Computed values

We ran DFT-r2SCAN on the 10 O atoms (those within 4 Å of the defect) at an O vacancy holding one H (charge -1; as H on metal; the missing O was bonded to 1 Ga and 2 Zn; nearest metals Ga at 1.7 Å, Zn at 2.0 Å, Zn at 2.3 Å, Zn at 2.8 Å and Ga at 3.6 Å) in gallium zinc oxide (amorphous, 1 Ga per 1 Zn) (remark: not checked against measurements; a learned potential made the glass; it may ionize in a larger cell; metals trap two of the electrons; without the cell's charged background, about 0.2 eV higher per unit of positive charge) and found that its average initial-state O 1s core-level binding energy shift relative to the same atoms in the defect-free structure is 0.17 eV.